Simulation summary

CoNiCuAl3 in P3m1, +1.6% biaxial strain in the (11-20) plane, other dimensions held by DFT (PBEsol) → electron-phonon resistivity at 300 K 9.9 μΩ-cm
Sc2Ni2Zn in Immm by DFT (PBEsol) → electron-phonon resistivity at 300 K 20.0 μΩ-cm
hcp Hf in P63/mmc, -1% biaxial strain in the (10-10) plane by DFT (PBEsol) → electron-phonon resistivity at 300 K 29.8 μΩ-cm; vs experimental value: unstrained Hf (hcp, P63/mmc): resistivity = 35.1 μΩ cm (293 K)
ZnIn2 in No. 140 by DFT (PBEsol) → electron-phonon resistivity at 300 K 9.8 μΩ-cm